Computed values

| Formula | Space group | Theory | Magnetic moment [μ_B/atom] |
|---|---|---|---|
| InSn2As | R3m, No. 160 | r²SCAN+rVV10 | 0.00 |